DFT results

crystal & system & theory & remark & result \\
\hline
hydroxylated monoclinic HfO2(-111), with 2.3 terminal OH and 2.3 bridging OH per nm² & C atom (in C6H17HfN3; bonded to 2 H, N and Hf) of the adsorbed product of the step O-Hf(NMe2)3* + O → O-Hf(NMe2)2(NMeCH2)* + OH (earlier: Hf(NMe2)4 binds at O-H and loses NMe2 as HNMe2), coverage 0.76 per nm² & r2SCAN+rVV10 & the product may have lower forms & bond length C-H 1.08 Å; bond length C-N 1.38 Å; bond length C-Hf 2.50 Å; height above the adsorbate-free surface's top heavy atom 1.1 Å \\
bare Ru(0001) & C atom (in C14H18Ru; bonded to 3 H and C; one of 2 alike) of reacted Ru(EtCp)2 (rearranged), coverage 0.99 per nm² & r2SCAN+rVV10 & other products may be lower & bond length C-H 1.09 Å; bond length C-C 1.52 Å; height above the adsorbate-free surface's top heavy atom 5.0 Å \\
silanol-terminated SiO$_{2}$ (α-cristobalite, (101) face) with 4.9 single ≡Si–OH sites per nm² & C atom (in C8H17N2Ni; bonded to 3 H and C; 3.1 Å above the adsorbate-free surface's top heavy atom; one of 4 alike) of the adsorbed product of the step O-H* + Ni(iPr-amd)2 → O-Ni(iPr-amd)* + HiPr-amd (iPr-amd = N,N'-diisopropylacetamidinato), coverage 0.61 per nm² & r2SCAN+rVV10 & the product may have lower forms & bond length C-H 1.09 Å; bond length C-C 1.52 Å \\